First-principles data

Within DFT-LDA, a neutral native Ge interstitial (Geᵢ) in ordered Ge₁.₅Si₁.₅N₄ (P6̄) (28-atom simulation cell) is found to have a calculated maximum bandgap in the neighbourhood of the Fermi energy of 2.675 eV and a calculated electronic gap between occupied and empty levels of 0.170 eV.
Within GGA-PBE, As incorporated on the Si sublattice (As_Si) (next to 5 Si, 1 Ta and 4 W) in TaW₃Si₈ (Fmmm) (substitution level 1/16) is found to have a substitution energy E_sub of 0.9 eV.
Within DFT-LDA, a sheet of SnF4 (I4/mmm) (4 layers) is found to have a cleavage energy of 0.5 J m-2.
A neutral interstitial O atom (Oᵢ) in Zr₃MoC₄ (R3̄m) (32-atom simulation cell) was studied in DFT-LDA, where its D(E) averaged from about 0.4 eV below to about 0.4 eV above EF equals 0.250 states/eV per atom.
Within GGA-PBE, a (101) thin film of AgIn₂ (~9 Å thick) (remark: doubtful) is found to have a D(E) averaged from about 0.2 eV below to about 0.2 eV above EF of 0.390 states/eV per atom.
The (112̄0) face of ordered Ga₀.₅Al₀.₅P₀.₅Sb₀.₅ (P3m1) (4.1 Å thick) was studied in PBE+D3(BJ), where its conduction band minimum below the vacuum level equals 3.8 eV.
The (001) face of MgAl (Fd3̄m) (10.6 Å thick) was studied in PET-MAD-S 1.6 (machine-learned potential), where its surface energy per unit area equals 0.9 J m-2.
Within r2SCAN0, Sc₄AlGaN₆ (C2/m) is found to have a calculated band gap Eg of 2.8 eV.
Within GGA-PBEsol, the (111) face of Be₃Mn (Pm3̄m) (7.4 Å thick) is found to have a magnetic moment per atom of 0.0 μB per atom.
Neutral Se on the Ga site (Se_Ga) (next to 1 Ga and 3 Te) in a sheet of ordered GaTe₀.₅Se₀.₅ (relative to the pure elements, supercell of 64 atoms) was studied in GGA-PBE, where its defect formation enthalpy ΔHf equals 2.2 eV.
The (010) face of AgTlSe (Pnma) (9.2 Å thick) was studied in PBE0@PBE, where its calculated band gap Eg equals 2.5 eV.
Within GGA-PBE, ordered Ga₁.₅Al₀.₂₅In₀.₂₅O₃ (P1) is found to have a hole effective mass (harmonic mean over directions) of 3.648 m₀.
The (100) face of Hf₅C₂N₃ (R3̄m) (8.4 Å thick) was studied in GGA-PBE, where its surface energy per unit area equals 3.4 J m-2.
Within PET-OMat-S (machine-learned potential), a neutral missing N atom (v_N) (next to 1 Hf and 5 Ti) in ordered Hf₀.₂Ti₀.₈N (C2/m) (relative to the pure elements, supercell of 30 atoms) is found to have a defect formation enthalpy ΔHf of 3.0 eV.
Within HSE06 hybrid DFT, a neutral missing Si atom (v_Si) (site 1 of 6) in GeSi₁₁ (C2) (36-atom simulation cell) (remark: doubtful: the moment doesn't fit the electron count, so bands are partly filled on this k-mesh) is found to have a calculated electronic gap between occupied and empty levels of 0.000 eV, a total spin moment ms of the cell of 1 μ_B and a highest spin moment of any atom of 0.112 μ_B.
A neutral interstitial H atom (Hᵢ) in zinc aluminate spinel (28-atom simulation cell) was studied in PBE0@PBE, where its calculated electronic gap between occupied and empty levels equals 2.839 eV, its total spin moment ms of the cell equals 1 μ_B and its highest spin moment of any atom equals 0.201 μ_B.
Within GGA-PBEsol, the (112̄0) face of CsLiS (P6₃/mmc) (8.5 Å thick) is found to have a conduction band minimum below the vacuum level of 1.6 eV.
Within GGA-PBEsol, neutral C on the Si site (C_Si) (site 1 of 3) in moissanite-6H (silicon carbide) (supercell of 48 atoms, under carbon-rich conditions) is found to have a defect formation enthalpy ΔHf of 3.3 eV.
The (100) face of Cu₂CdTiS₄ (I4̄2m) (13.6 Å thick) was studied in r2SCAN meta-GGA, where its conduction band minimum below the vacuum level equals 5.7 eV.
Within r2SCAN meta-GGA, the (010) face of InGaAlP₃ (Imm2) (4.0 Å thick) is found to have an ionization potential (IP) of 5.7 eV.
Au6Ag (C2/m) was studied in PET-OMAD-S (machine-learned potential), where its incompressibility equals 150 GPa.
Within r2SCAN+D4, the (110) surface of ZnTe (F-43m) (8.7 Å film) is found to have a calculated band gap Eg of 2.4 eV. Measurements on bulk ZnTe (cubic, F-43m) find a band gap of 2.25 eV (300 K).
Within PET-OMAD-S+D3(BJ) (machine-learned potential), ordered MgSn₀.₂₅Si₀.₇₅N₂ (P3m1) is found to have a formation energy from the elements of -0.9 eV atom⁻¹.
Within revPBE, the (001) face of monoclinic lanthanum tantalate (P2₁/c) (3.8 Å thick) is found to have an ionization potential (IP) of 5.8 eV.